ScInN2 in R-3m was studied in DFT-PBE, where its electron band mass equals 0.72 m_e.
Within DFT-PBEsol, wadsleyite (Mg2SiO4) in Imma (-0.5% uniaxial strain along [001]) is found to have an electron band mass of 0.39 m_e.
AuBiNF in P3m1 was studied in rev-vdW-DF2, where its electron band mass equals 0.41 m_e.
A nanosheet of Sb2SeTe2 (isotropic in-plane strain of +2.4%) was studied in DFT (r2SCAN), where its electron band mass equals 0.11 m_e.
Within DFT-PBE, SnGeSi2O8 in R3m is found to have an electron band mass of 0.51 m_e.
Within DFT-PBE, Rb2PtCl4 (rubidium tetrachloroplatinate) in P4/mmm is found to have an electron band mass of 0.94 m_e.
Within DFT (r2SCAN), KCsGe2Br6 in Pm (-1% [100] uniaxial strain) is found to have an electron band mass of 0.58 m_e.
Ge2ZrTiO6 in P4mm was studied in revTPSS, where its electron band mass equals 0.42 m_e.
Within SCAN, famatinite AlGa3As4 is found to have an electron band mass of 0.06 m_e.
Pb5SSe4 in Immm (+2.4% [001] uniaxial strain) was studied in DFT (r2SCAN), where its electron band mass equals 0.16 m_e.
Measurements on unstrained InP (F-43m) find an electron mass of 0.08 m_e (300 K). zinc-blende InP in F-43m (-2% uniaxial strain along [111]) was studied in DFT-PBEsol, where its electron band mass equals 0.05 m_e.
Within GLLB-SC, Ag2PbO2 (silver plumbite) in C2/c (-4.5% biaxial strain parallel to (001), zero out-of-plane strain) is found to have an electron band mass of 0.51 m_e.
Within rVV10, GeBiSbTe4 in R-3m (2 GPa) is found to have an electron band mass of 0.09 m_e.
Within DFT-PBE, GaB2As3 in Imm2 (+1% biaxial strain parallel to (001), zero out-of-plane strain) is found to have an electron band mass of 0.28 m_e.
Within DFT-PBEsol, ZrGeO4 (zirconium germanate) in P-4m2 is found to have an electron band mass of 0.25 m_e.
Al2In3P2Sb3 in Imm2 was studied in DFT (r2SCAN), where its electron band mass equals 0.06 m_e.
Within revPBE+D3(BJ), a nanosheet of GeS2 (germanium disulfide) is found to have an electron band mass of 0.31 m_e.
WMo3S8 in Imm2 (+1.5% biaxial strain parallel to (010), zero out-of-plane strain) was studied in GFN1-xTB (tight binding) (remark: doubtful: it relaxed to a cell whose proportions differ from the given one's by over 8%), where its electron band mass equals 0.79 m_e.
spinel Y2CdS4 in Fd-3m (at 1.5 GPa) was studied in r²SCAN+D3(BJ)-ATM, where its electron band mass equals 0.26 m_e.
Within DFT-PBEsol, PtSr2TeO6 in I4/m (remark: doubtful: the gap is so narrow that the bands may be inverted) is found to have an electron band mass of 0.25 m_e.
CoMnC2O6 in R-3 was studied in r²SCAN+rVV10, where its electron band mass equals 2.18 m_e.
PbHfSr2O6 in P4/mmm was studied in r²SCAN+rVV10, where its electron band mass equals 0.24 m_e.
A nanosheet of HfSSe (isotropic in-plane strain of +1.5%) was studied in DFT-PBE, where its electron band mass equals 0.42 m_e.
Within r²SCAN+rVV10, MoWS4 in Pmma is found to have an electron band mass of 0.61 m_e.